Relaxed structures from a DFT study of C on Si's site at the C core of the basal 90° Shockley partial in SiC (P63mc)

They can include metastable forms and reference structures, such as a clean host or a free molecule. Learned potentials proposed many of the starting structures, and made any amorphous part.

The defect in the dipole's cell (C449Si447, charge -2), relaxed in r2SCAN:
896
Lattice="19.5304 -20.1947 -1.4829 17.7455 20.1947 1.5496 0 0 12.3107" pbc="T T T"
C 7.058 -2.985 -0.102
Si 5.364 -2.26 -0.109
C 19.114 -17.969 -0.01
Si 20.906 -17.346 -0.019
C 20.989 -15.45 0
C 15.695 -15.423 0.011
Si 17.463 -14.802 0.01
Si 22.779 -14.826 0.001
C 17.501 -12.906 0.023
C 22.817 -12.92 0.023
Si 15.735 -12.277 0.027
Si 21.042 -12.284 0.024
Si 26.391 -12.312 0.042
C 10.428 -10.418 0.03
C 15.734 -10.394 0.039
C 21.052 -10.389 0.038
C 26.4 -10.395 0.047
Si 13.959 -9.778 0.038
Si 19.27 -9.758 0.041
Si 24.62 -9.741 0.044
C 8.647 -7.952 0.007
C 13.934 -7.894 0.05
Si 10.415 -7.35 0.034
C 10.403 -5.492 0.05
C 31.819 -5.316 0.041
Si 6.948 -4.857 -0.033
Si 28.182 -4.552 0.045
C 33.751 -2.812 0.021
C 28.173 -2.586 0.034
Si 31.976 -2.141 0.021
C 19.246 -7.862 0.055
C 24.615 -7.827 0.053
C 29.974 -7.821 0.053
Si 15.689 -7.256 0.057
Si 21.019 -7.226 0.056
Si 26.4 -7.165 0.054
C 15.632 -5.371 0.075
C 20.96 -5.337 0.068
C 26.383 -5.25 0.059
Si 12.134 -4.813 0.082
Si 17.381 -4.725 0.074
Si 22.733 -4.685 0.067
C 12.08 -2.931 0.13
C 17.252 -2.834 0.086
C 22.606 -2.797 0.077
Si 10.324 -2.41 0.11
Si 15.453 -2.219 0.1
Si 20.783 -2.183 0.081
Si 26.206 -2.051 0.074
C 15.241 -0.334 0.133
C 20.549 -0.302 0.088
C 25.78 -0.222 0.122
Si 18.756 0.322 0.096
Si 24.021 0.36 0.093
Si 13.421 0.278 0.188
C 9.899 -0.584 0.444
C 8.318 -0.566 1.101
C 4.463 -2.877 1.448
Si 7.903 -2.396 1.44
C 2.948 -0.32 1.425
Si 4.773 0.289 1.37
C 4.946 2.18 1.434
Si 6.783 2.76 1.435
Si 18.249 -17.333 1.533
C 23.663 -15.472 1.535
C 18.334 -15.44 1.545
Si 20.112 -14.811 1.543
Si 7.767 -7.355 1.541
C 7.781 -5.498 1.524
Si 2.733 -2.216 1.458
C 34.902 -0.291 1.54
C 29.665 -0.184 1.502
Si 36.696 0.332 1.532
Si 31.425 0.381 1.532
C 6.825 4.671 1.491
C 12.206 9.778 1.55
Si 10.429 10.445 1.542
C 15.803 12.309 1.536
C 21.104 12.283 1.536
Si 17.587 12.932 1.533
Si 22.876 12.885 1.537
Si 12.243 12.981 1.534
C 17.652 14.824 1.516
C 22.919 14.764 1.514
Si 14.104 15.489 1.518
Si 19.442 15.451 1.509
C 19.569 17.348 1.482
Si 17.822 17.996 1.49
Si 14.832 -14.78 1.553
C 14.858 -12.892 1.564
C 20.153 -12.911 1.56
C 25.491 -12.945 1.574
Si 13.089 -12.275 1.565
Si 18.382 -12.282 1.564
Si 23.714 -12.292 1.566
C 13.086 -10.403 1.575
C 18.387 -10.392 1.578
C 23.726 -10.387 1.579
Si 11.31 -9.806 1.57
Si 16.61 -9.763 1.58
Si 21.942 -9.751 1.58
Si 27.292 -9.739 1.589
C 11.295 -7.939 1.577
C 16.581 -7.872 1.594
C 21.925 -7.848 1.592
C 27.297 -7.814 1.592
Si 13.048 -7.296 1.593
Si 18.346 -7.24 1.596
Si 23.706 -7.202 1.593
Si 29.08 -7.157 1.59
C 13.011 -5.422 1.616
C 18.284 -5.353 1.611
C 23.66 -5.308 1.603
C 29.095 -5.228 1.585
Si 9.541 -4.92 1.598
Si 14.744 -4.75 1.621
Si 20.046 -4.71 1.609
Si 25.443 -4.632 1.602
Si 30.928 -4.649 1.579
C 9.566 -3.091 1.641
C 14.64 -2.858 1.648
C 19.916 -2.82 1.619
C 31.011 -2.757 1.565
C 25.339 -2.744 1.613
Si 18.109 -2.2 1.627
Si 34.68 -2.183 1.555
Si 23.477 -2.146 1.616
Si 29.213 -2.022 1.559
C 17.901 -0.316 1.639
C 23.177 -0.277 1.63
Si 21.399 0.336 1.625
C 10.508 2.078 1.637
C 15.929 2.201 1.633
C 21.237 2.23 1.611
C 31.597 2.276 1.551
C 26.427 2.382 1.599
Si 12.301 2.767 1.637
Si 17.695 2.836 1.618
Si 22.986 2.869 1.604
Si 33.361 2.879 1.551
Si 28.165 3.003 1.561
C 12.235 4.67 1.596
C 17.61 4.726 1.595
C 22.917 4.759 1.589
C 28.179 4.865 1.567
Si 8.63 5.281 1.554
Si 14.019 5.331 1.594
Si 19.378 5.363 1.589
Si 24.667 5.418 1.584
Si 29.947 5.442 1.566
C 8.638 7.216 1.55
C 13.99 7.239 1.573
C 19.337 7.258 1.573
C 24.642 7.296 1.575
C 29.955 7.319 1.575
Si 12.203 7.866 1.565
Si 17.559 7.879 1.571
Si 22.871 7.888 1.572
Si 28.178 7.913 1.575
C 17.551 9.771 1.555
C 22.857 9.765 1.559
Si 15.777 10.408 1.551
Si 21.091 10.394 1.554
Si 26.398 10.376 1.567
Si 12.86 -2.258 1.675
Si 16.096 0.307 1.662
Si 26.642 0.511 1.677
C 12.572 -0.378 1.755
Si 10.706 0.179 1.881
Si 7.498 0.204 2.749
C 5.631 -0.362 2.882
Si 6.941 -4.856 3.05
C 7.028 -2.982 2.999
Si 5.349 -2.256 2.981
Si 2.086 0.319 2.976
Si 28.8 0.53 3.027
C 7.689 2.102 2.966
C 2.251 2.212 2.996
Si 4.061 2.825 2.983
Si 5.934 5.332 3.033
Si 22.081 15.42 3.045
C 16.911 17.363 3.034
C 19.114 -17.969 3.068
Si 20.907 -17.346 3.058
C 20.99 -15.45 3.077
C 15.695 -15.422 3.089
Si 17.463 -14.802 3.087
Si 22.78 -14.826 3.078
C 17.501 -12.906 3.101
C 22.817 -12.92 3.101
Si 15.735 -12.277 3.104
Si 21.042 -12.284 3.102
Si 26.391 -12.311 3.121
C 10.428 -10.415 3.108
C 15.734 -10.394 3.117
C 21.051 -10.389 3.116
C 26.4 -10.394 3.125
Si 13.959 -9.779 3.118
Si 19.27 -9.757 3.119
Si 24.62 -9.741 3.121
C 8.646 -7.953 3.086
C 13.934 -7.898 3.131
C 19.245 -7.861 3.133
C 24.615 -7.827 3.13
C 29.974 -7.821 3.13
Si 10.416 -7.355 3.119
Si 15.69 -7.257 3.137
Si 21.019 -7.226 3.133
Si 26.4 -7.165 3.132
C 10.407 -5.504 3.142
C 20.959 -5.337 3.145
C 31.819 -5.316 3.119
C 26.383 -5.25 3.137
Si 22.732 -4.685 3.144
Si 28.181 -4.552 3.123
C 33.75 -2.812 3.098
C 28.173 -2.586 3.112
Si 31.976 -2.141 3.098
C 32.267 -0.261 3.074
Si 34.049 0.348 3.08
C 34.216 2.241 3.087
C 23.856 2.257 3.144
C 29.011 2.398 3.093
Si 9.546 2.689 3.132
Si 20.352 2.849 3.148
Si 25.572 2.948 3.137
Si 30.763 2.933 3.092
C 9.53 4.623 3.113
C 14.932 4.71 3.137
C 20.271 4.738 3.131
C 25.544 4.824 3.124
C 30.816 4.816 3.103
Si 11.32 5.297 3.126
Si 16.708 5.353 3.131
Si 22.032 5.376 3.126
Si 27.302 5.454 3.11
C 11.311 7.22 3.106
C 16.67 7.252 3.112
C 21.994 7.266 3.113
C 27.294 7.323 3.113
Si 9.531 7.867 3.091
Si 14.884 7.873 3.109
Si 20.221 7.881 3.11
Si 25.52 7.904 3.113
C 9.537 9.79 3.081
C 14.882 9.772 3.092
C 20.208 9.767 3.095
C 25.511 9.771 3.106
Si 13.105 10.42 3.087
Si 18.44 10.403 3.091
Si 23.739 10.381 3.097
C 13.129 12.329 3.075
C 18.462 12.299 3.074
C 23.74 12.257 3.081
Si 14.922 12.947 3.072
Si 20.239 12.917 3.071
C 14.983 14.841 3.059
C 20.299 14.807 3.051
Si 16.785 15.466 3.053
C 15.635 -5.373 3.157
Si 12.134 -4.818 3.161
Si 17.384 -4.726 3.155
C 12.08 -2.934 3.206
C 17.263 -2.834 3.171
C 22.604 -2.797 3.155
Si 10.321 -2.411 3.236
Si 15.472 -2.218 3.189
Si 20.78 -2.183 3.159
Si 26.206 -2.05 3.152
C 15.243 -0.334 3.213
C 20.548 -0.303 3.165
C 25.78 -0.222 3.199
Si 18.755 0.321 3.174
Si 24.021 0.36 3.171
C 13.24 2.17 3.188
C 18.594 2.215 3.158
Si 15.015 2.817 3.169
Si 13.422 0.278 3.265
C 9.898 -0.579 3.523
C 8.315 -0.559 4.18
C 4.461 -2.876 4.538
Si 7.901 -2.39 4.531
Si 2.731 -2.215 4.542
C 2.946 -0.319 4.505
Si 4.769 0.291 4.452
C 4.945 2.182 4.514
Si 6.782 2.767 4.516
C 18.025 19.891 4.55
Si 18.249 -17.334 4.61
C 23.662 -15.471 4.613
C 18.334 -15.44 4.623
Si 14.832 -14.78 4.63
Si 20.112 -14.811 4.62
C 14.858 -12.892 4.641
C 20.153 -12.911 4.638
Si 13.089 -12.275 4.644
Si 18.383 -12.282 4.641
Si 23.714 -12.291 4.644
Si 7.768 -7.352 4.619
C 7.782 -5.495 4.605
C 31.011 -2.757 4.643
Si 34.68 -2.183 4.632
Si 29.213 -2.022 4.637
C 34.902 -0.291 4.618
C 29.665 -0.184 4.58
Si 36.696 0.332 4.61
Si 31.425 0.381 4.61
C 31.597 2.276 4.628
Si 33.361 2.88 4.628
Si 28.165 3.003 4.639
C 6.824 4.675 4.571
C 28.18 4.865 4.645
Si 8.629 5.285 4.635
Si 29.947 5.443 4.644
C 8.638 7.218 4.63
Si 12.204 7.866 4.644
Si 17.559 7.879 4.649
Si 22.871 7.888 4.65
C 12.206 9.779 4.628
C 17.551 9.771 4.633
C 22.857 9.764 4.638
Si 10.429 10.445 4.62
Si 15.777 10.408 4.629
Si 21.091 10.394 4.632
Si 26.397 10.376 4.646
C 15.804 12.309 4.614
C 21.103 12.282 4.614
Si 17.588 12.932 4.61
Si 22.875 12.884 4.615
Si 12.243 12.981 4.612
C 17.654 14.824 4.594
C 22.915 14.762 4.594
Si 14.104 15.489 4.596
Si 19.445 15.452 4.586
C 19.576 17.348 4.558
Si 17.826 17.995 4.566
C 25.49 -12.944 4.653
C 13.086 -10.403 4.654
C 18.387 -10.392 4.655
C 23.725 -10.387 4.657
Si 11.31 -9.806 4.651
Si 16.61 -9.763 4.659
Si 21.941 -9.75 4.658
Si 27.292 -9.739 4.667
C 11.295 -7.938 4.662
C 16.581 -7.872 4.674
C 21.925 -7.848 4.67
C 27.297 -7.814 4.669
Si 13.048 -7.296 4.674
Si 18.346 -7.24 4.675
Si 23.706 -7.202 4.671
Si 29.08 -7.157 4.668
C 13.011 -5.421 4.698
C 18.284 -5.353 4.691
C 23.66 -5.308 4.68
C 29.095 -5.228 4.662
Si 9.542 -4.915 4.689
Si 14.744 -4.75 4.702
Si 20.046 -4.71 4.689
Si 25.443 -4.632 4.679
Si 30.928 -4.649 4.656
C 14.64 -2.858 4.729
C 19.916 -2.82 4.701
C 25.339 -2.744 4.69
Si 18.109 -2.2 4.712
Si 23.477 -2.146 4.694
C 17.901 -0.316 4.718
C 23.177 -0.277 4.707
Si 16.097 0.306 4.741
Si 21.399 0.336 4.703
C 10.508 2.08 4.719
C 15.929 2.201 4.712
C 21.237 2.23 4.688
C 26.427 2.383 4.677
Si 12.301 2.768 4.716
Si 17.695 2.836 4.696
Si 22.986 2.869 4.682
C 12.235 4.671 4.674
C 17.61 4.726 4.673
C 22.917 4.759 4.667
Si 14.019 5.331 4.671
Si 19.379 5.363 4.667
Si 24.668 5.419 4.662
C 13.991 7.239 4.65
C 19.338 7.258 4.651
C 24.642 7.297 4.653
C 29.955 7.32 4.653
Si 28.179 7.915 4.653
C 9.565 -3.086 4.771
Si 12.86 -2.258 4.755
C 12.573 -0.377 4.831
Si 26.642 0.511 4.755
Si 10.706 0.179 4.963
Si 7.498 0.207 5.828
C 5.632 -0.361 5.962
C 7.687 2.103 6.045
C 19.113 -17.969 6.146
Si 20.906 -17.345 6.136
Si 6.947 -4.85 6.133
C 7.048 -2.976 6.1
Si 5.357 -2.255 6.069
Si 2.084 0.321 6.055
Si 28.8 0.53 6.105
C 2.25 2.213 6.074
Si 4.06 2.826 6.062
Si 5.933 5.334 6.112
Si 20.239 12.917 6.15
C 14.983 14.841 6.136
C 20.299 14.807 6.13
Si 22.08 15.421 6.126
Si 16.785 15.466 6.13
C 16.911 17.363 6.11
C 20.989 -15.45 6.155
C 15.695 -15.423 6.166
Si 17.463 -14.802 6.165
Si 22.779 -14.825 6.156
C 17.501 -12.906 6.178
C 22.817 -12.92 6.179
Si 15.735 -12.277 6.182
Si 21.042 -12.284 6.179
Si 26.39 -12.311 6.199
C 10.427 -10.418 6.185
C 15.734 -10.394 6.195
C 21.051 -10.389 6.194
C 26.4 -10.394 6.203
Si 13.959 -9.777 6.197
Si 19.27 -9.758 6.197
Si 24.62 -9.741 6.199
C 8.648 -7.95 6.164
C 13.934 -7.894 6.213
C 19.246 -7.862 6.211
C 24.615 -7.827 6.208
C 29.974 -7.821 6.208
Si 10.415 -7.346 6.203
Si 15.689 -7.256 6.217
Si 21.019 -7.226 6.211
Si 26.4 -7.165 6.209
C 10.404 -5.488 6.235
C 15.631 -5.371 6.239
C 20.96 -5.337 6.223
C 31.819 -5.316 6.196
C 26.383 -5.249 6.214
Si 12.134 -4.812 6.241
Si 17.381 -4.725 6.236
Si 22.733 -4.685 6.222
Si 28.182 -4.552 6.2
C 22.606 -2.797 6.232
C 33.751 -2.812 6.175
C 28.173 -2.586 6.189
Si 20.783 -2.183 6.237
Si 26.206 -2.051 6.229
Si 31.976 -2.141 6.176
C 20.549 -0.302 6.243
C 32.267 -0.261 6.152
Si 34.049 0.347 6.157
Si 24.021 0.36 6.249
C 18.595 2.216 6.236
C 34.216 2.241 6.164
C 23.855 2.257 6.222
C 29.011 2.398 6.17
Si 9.545 2.68 6.215
Si 15.014 2.817 6.247
Si 20.353 2.849 6.226
Si 25.572 2.948 6.215
Si 30.764 2.933 6.17
C 9.53 4.619 6.194
C 14.932 4.71 6.215
C 20.271 4.738 6.208
C 25.544 4.824 6.201
C 30.816 4.816 6.181
Si 11.32 5.294 6.205
Si 16.708 5.353 6.209
Si 22.032 5.377 6.204
Si 27.302 5.454 6.187
C 11.31 7.219 6.184
C 16.669 7.252 6.19
C 21.994 7.267 6.191
C 27.294 7.323 6.19
Si 9.531 7.868 6.169
Si 14.884 7.873 6.187
Si 20.221 7.881 6.188
Si 25.52 7.904 6.191
C 9.537 9.79 6.159
C 14.882 9.772 6.17
C 20.208 9.767 6.173
C 25.511 9.771 6.185
Si 13.105 10.42 6.165
Si 18.44 10.403 6.169
Si 23.74 10.382 6.175
C 13.129 12.329 6.153
C 18.462 12.299 6.152
C 23.741 12.258 6.159
Si 14.922 12.947 6.15
C 12.08 -2.929 6.285
C 17.252 -2.834 6.256
Si 15.452 -2.22 6.278
C 15.243 -0.334 6.292
C 25.78 -0.222 6.277
Si 13.426 0.277 6.341
Si 18.756 0.322 6.252
C 13.24 2.168 6.266
Si 10.327 -2.406 6.367
C 9.902 -0.577 6.597
C 8.325 -0.549 7.257
Si 4.772 0.292 7.532
C 4.447 -2.876 7.61
Si 7.928 -2.382 7.643
Si 2.723 -2.214 7.617
C 2.946 -0.318 7.584
C 4.944 2.183 7.592
Si 6.779 2.766 7.595
C 6.823 4.675 7.649
C 19.568 17.349 7.636
Si 17.822 17.996 7.644
C 18.024 19.892 7.628
Si 18.249 -17.333 7.688
C 23.661 -15.471 7.691
C 18.334 -15.44 7.7
Si 14.832 -14.78 7.708
Si 20.112 -14.811 7.698
C 14.859 -12.893 7.719
C 20.153 -12.911 7.715
C 25.49 -12.945 7.73
Si 13.09 -12.277 7.721
Si 18.383 -12.282 7.719
Si 23.714 -12.291 7.722
C 13.087 -10.406 7.731
C 18.387 -10.392 7.733
C 23.726 -10.387 7.735
Si 11.312 -9.811 7.726
Si 16.61 -9.764 7.736
Si 21.942 -9.751 7.735
Si 27.292 -9.739 7.744
C 11.299 -7.948 7.734
C 21.925 -7.849 7.747
C 27.297 -7.814 7.747
Si 7.774 -7.344 7.697
Si 23.706 -7.202 7.748
Si 29.08 -7.157 7.746
C 7.794 -5.48 7.684
C 29.095 -5.228 7.74
Si 30.928 -4.649 7.734
C 31.011 -2.757 7.72
Si 34.679 -2.183 7.71
Si 29.213 -2.022 7.714
C 34.901 -0.291 7.696
C 29.665 -0.184 7.657
Si 36.695 0.333 7.688
Si 31.425 0.381 7.688
C 31.597 2.276 7.706
Si 33.361 2.879 7.706
Si 28.165 3.003 7.716
C 22.917 4.759 7.744
C 28.179 4.865 7.722
Si 8.628 5.285 7.713
Si 14.017 5.328 7.749
Si 19.379 5.363 7.745
Si 24.668 5.419 7.739
Si 29.947 5.442 7.722
C 8.637 7.218 7.707
C 13.989 7.237 7.728
C 19.337 7.258 7.729
C 24.642 7.296 7.73
C 29.955 7.319 7.73
Si 12.203 7.865 7.721
Si 17.559 7.879 7.726
Si 22.871 7.889 7.728
Si 28.178 7.913 7.73
C 12.206 9.778 7.705
C 17.551 9.771 7.71
C 22.858 9.765 7.716
Si 10.429 10.445 7.698
Si 15.777 10.408 7.707
Si 21.092 10.395 7.71
Si 26.398 10.377 7.724
C 15.803 12.309 7.691
C 21.104 12.283 7.692
Si 17.587 12.932 7.688
Si 22.877 12.887 7.693
Si 12.243 12.981 7.689
C 17.652 14.824 7.671
C 22.918 14.766 7.673
Si 14.104 15.489 7.673
Si 19.442 15.452 7.664
C 16.583 -7.873 7.751
Si 13.044 -7.289 7.755
Si 18.347 -7.24 7.753
C 13 -5.408 7.785
C 18.286 -5.354 7.768
C 23.66 -5.308 7.758
Si 9.555 -4.877 7.795
Si 14.735 -4.749 7.785
Si 20.047 -4.71 7.766
Si 25.444 -4.632 7.757
C 14.602 -2.859 7.827
C 19.918 -2.82 7.777
C 25.339 -2.744 7.768
Si 18.112 -2.199 7.788
Si 23.478 -2.146 7.771
C 17.902 -0.315 7.795
C 23.177 -0.277 7.785
Si 16.098 0.309 7.819
Si 21.399 0.336 7.781
Si 26.642 0.511 7.832
C 10.505 2.052 7.808
C 15.931 2.202 7.789
C 21.238 2.231 7.766
C 26.427 2.382 7.754
Si 12.298 2.757 7.796
Si 17.696 2.837 7.773
Si 22.986 2.869 7.759
C 12.232 4.664 7.752
C 17.61 4.727 7.751
Si 12.805 -2.254 7.854
C 12.582 -0.376 7.905
C 9.633 -3.021 7.995
Si 10.725 0.128 8.047
Si 7.518 0.202 8.903
C 5.64 -0.36 9.041
C 7.005 -2.985 9.15
Si 5.339 -2.253 9.136
Si 2.083 0.321 9.132
C 7.685 2.101 9.123
Si 4.06 2.826 9.14
C 19.113 -17.969 9.223
Si 20.906 -17.345 9.214
C 20.989 -15.45 9.233
C 15.695 -15.423 9.244
Si 17.463 -14.802 9.242
Si 22.779 -14.826 9.234
C 8.647 -7.956 9.24
Si 6.934 -4.853 9.203
C 32.267 -0.261 9.23
Si 34.048 0.347 9.235
Si 28.8 0.53 9.183
C 2.249 2.213 9.152
C 34.216 2.241 9.242
C 29.011 2.398 9.248
Si 30.764 2.933 9.247
Si 5.933 5.333 9.19
Si 9.531 7.868 9.247
C 9.537 9.79 9.237
C 14.882 9.771 9.248
Si 13.105 10.419 9.243
Si 18.44 10.403 9.246
C 13.129 12.329 9.23
C 18.461 12.299 9.23
C 23.746 12.263 9.236
Si 14.922 12.947 9.228
Si 20.238 12.917 9.227
C 14.983 14.84 9.214
C 20.296 14.807 9.207
Si 22.076 15.421 9.202
Si 16.784 15.466 9.208
C 16.909 17.363 9.189
C 17.501 -12.906 9.256
C 22.817 -12.92 9.256
Si 15.735 -12.277 9.26
Si 21.042 -12.284 9.257
Si 26.391 -12.311 9.276
C 10.428 -10.418 9.263
C 15.734 -10.394 9.272
C 21.052 -10.389 9.271
C 26.4 -10.394 9.28
Si 13.959 -9.779 9.273
Si 19.271 -9.758 9.274
Si 24.62 -9.741 9.277
C 13.935 -7.897 9.287
C 19.246 -7.862 9.288
C 24.615 -7.827 9.286
C 29.974 -7.821 9.286
Si 10.418 -7.37 9.272
Si 15.691 -7.258 9.292
Si 21.02 -7.226 9.289
Si 26.401 -7.165 9.287
C 10.409 -5.532 9.294
C 15.634 -5.374 9.312
C 20.961 -5.337 9.301
C 31.818 -5.316 9.274
C 26.383 -5.25 9.292
Si 12.093 -4.785 9.32
Si 17.382 -4.726 9.31
Si 22.734 -4.685 9.3
Si 28.182 -4.552 9.278
C 17.258 -2.834 9.326
C 22.607 -2.797 9.31
C 33.75 -2.812 9.253
C 28.173 -2.586 9.267
Si 15.462 -2.216 9.344
Si 20.783 -2.183 9.315
Si 26.206 -2.051 9.307
Si 31.976 -2.141 9.254
C 20.549 -0.302 9.321
Si 18.756 0.323 9.329
Si 24.021 0.36 9.326
C 13.244 2.166 9.343
C 18.595 2.216 9.314
C 23.856 2.257 9.3
Si 9.541 2.681 9.284
Si 15.016 2.817 9.324
Si 20.353 2.849 9.304
Si 25.572 2.948 9.293
C 9.528 4.619 9.268
C 14.931 4.709 9.292
C 20.271 4.738 9.286
C 25.544 4.824 9.279
C 30.816 4.816 9.258
Si 11.318 5.292 9.281
Si 16.708 5.353 9.286
Si 22.032 5.377 9.281
Si 27.302 5.454 9.265
C 11.31 7.217 9.261
C 16.669 7.252 9.268
C 21.994 7.267 9.268
C 27.294 7.322 9.268
Si 14.883 7.871 9.264
Si 20.221 7.881 9.265
Si 25.52 7.903 9.268
C 20.208 9.767 9.251
C 25.511 9.77 9.261
Si 23.742 10.384 9.253
C 11.864 -2.864 9.375
C 10.311 -2.423 9.426
C 15.245 -0.332 9.368
C 25.78 -0.222 9.355
Si 13.425 0.276 9.42
C 9.977 -0.786 9.658
C 8.365 -0.602 10.3
Si 7.927 -2.406 10.635
Si 4.771 0.291 10.606
C 9.644 -3.039 10.718
C 4.449 -2.878 10.688
Si 2.725 -2.215 10.696
C 2.946 -0.319 10.66
C 29.665 -0.184 10.735
C 4.944 2.182 10.669
Si 6.78 2.763 10.671
C 6.823 4.673 10.726
C 17.651 14.824 10.749
C 22.912 14.761 10.749
Si 19.441 15.452 10.742
C 19.568 17.349 10.715
Si 17.821 17.996 10.722
C 18.023 19.892 10.706
Si 18.249 -17.333 10.766
C 23.662 -15.471 10.769
C 18.334 -15.44 10.778
Si 14.832 -14.78 10.786
Si 20.112 -14.812 10.776
C 14.859 -12.893 10.797
C 20.153 -12.911 10.793
C 25.49 -12.945 10.808
Si 13.09 -12.277 10.799
Si 18.383 -12.282 10.797
Si 23.714 -12.292 10.8
C 13.087 -10.406 10.808
C 18.387 -10.392 10.811
C 23.726 -10.387 10.812
Si 11.311 -9.811 10.806
Si 16.61 -9.764 10.813
Si 21.942 -9.751 10.813
Si 27.292 -9.739 10.822
C 11.298 -7.947 10.813
C 16.583 -7.873 10.828
C 21.925 -7.849 10.825
C 27.297 -7.814 10.825
Si 7.773 -7.348 10.771
Si 13.045 -7.29 10.822
Si 18.347 -7.24 10.829
Si 23.706 -7.202 10.826
Si 29.08 -7.157 10.823
C 7.791 -5.486 10.752
C 13.001 -5.409 10.842
C 18.286 -5.354 10.844
C 23.66 -5.308 10.836
C 29.095 -5.228 10.818
Si 9.557 -4.898 10.801
Si 14.736 -4.749 10.849
Si 20.047 -4.71 10.843
Si 25.444 -4.632 10.835
Si 30.928 -4.649 10.812
C 31.011 -2.757 10.798
C 25.339 -2.744 10.846
Si 34.679 -2.183 10.788
Si 23.478 -2.146 10.849
Si 29.213 -2.022 10.792
C 34.901 -0.291 10.773
Si 36.695 0.333 10.765
Si 31.425 0.381 10.765
C 21.238 2.231 10.844
C 31.597 2.276 10.784
C 26.427 2.382 10.832
Si 22.986 2.869 10.837
Si 33.361 2.879 10.784
Si 28.165 3.002 10.794
C 12.23 4.659 10.828
C 17.61 4.727 10.828
C 22.917 4.759 10.822
C 28.179 4.864 10.8
Si 8.629 5.283 10.789
Si 14.016 5.326 10.826
Si 19.379 5.363 10.822
Si 24.668 5.419 10.817
Si 29.947 5.441 10.799
C 8.637 7.217 10.784
C 13.989 7.236 10.806
C 19.337 7.258 10.806
C 24.642 7.296 10.808
C 29.955 7.318 10.808
Si 12.203 7.865 10.798
Si 17.559 7.879 10.804
Si 22.871 7.889 10.805
Si 28.179 7.913 10.808
C 12.206 9.778 10.783
C 17.551 9.77 10.788
C 22.858 9.766 10.793
Si 10.429 10.445 10.775
Si 15.777 10.408 10.784
Si 21.091 10.394 10.787
Si 26.396 10.373 10.8
C 15.803 12.309 10.769
C 21.103 12.282 10.769
Si 17.587 12.932 10.766
Si 22.875 12.884 10.77
Si 12.243 12.981 10.767
Si 14.103 15.489 10.751
C 14.605 -2.858 10.863
C 19.918 -2.82 10.853
Si 12.811 -2.251 10.893
Si 18.112 -2.199 10.862
C 17.902 -0.315 10.873
C 23.177 -0.277 10.863
Si 16.097 0.309 10.896
Si 21.399 0.336 10.858
Si 26.642 0.511 10.91
C 10.496 2.037 10.852
C 15.931 2.203 10.867
Si 12.295 2.751 10.865
Si 17.696 2.837 10.851
C 12.574 -0.374 10.99
Si 10.698 0.124 11.094
Si 7.515 0.185 11.971
C 5.64 -0.366 12.11
Si 2.084 0.32 12.209
C 7.69 2.089 12.193
C 2.249 2.213 12.23
Si 4.06 2.826 12.217
C 32.267 -0.261 12.307
Si 34.048 0.347 12.313
Si 28.8 0.53 12.26
C 34.216 2.241 12.32
C 29.011 2.398 12.326
Si 30.763 2.933 12.325
C 9.531 4.612 12.341
C 30.816 4.816 12.336
Si 5.933 5.332 12.267
Si 27.302 5.454 12.343
C 11.31 7.217 12.339
C 16.669 7.252 12.345
C 21.994 7.267 12.346
C 27.294 7.322 12.346
Si 9.531 7.867 12.324
Si 14.884 7.872 12.342
Si 20.221 7.881 12.343
Si 25.52 7.903 12.346
C 9.537 9.79 12.314
C 14.882 9.771 12.325
C 20.208 9.767 12.328
C 25.511 9.769 12.34
Si 13.105 10.419 12.32
Si 18.44 10.403 12.324
Si 23.741 10.383 12.33
C 13.129 12.329 12.308
C 18.461 12.299 12.307
C 23.744 12.261 12.313
Si 14.922 12.947 12.305
Si 20.238 12.917 12.304
C 14.983 14.84 12.292
C 20.296 14.806 12.285
Si 22.076 15.42 12.279
Si 16.784 15.466 12.286
C 16.909 17.363 12.267
C 13.238 2.169 12.42
C 18.595 2.216 12.392
C 23.855 2.257 12.378
Si 9.546 2.67 12.356
Si 15.013 2.817 12.401
Si 20.353 2.849 12.381
Si 25.572 2.948 12.37
C 14.931 4.709 12.37
C 20.271 4.738 12.364
C 25.544 4.824 12.357
Si 11.319 5.291 12.358
Si 16.707 5.352 12.364
Si 22.032 5.377 12.359
C 18.024 19.892 13.783
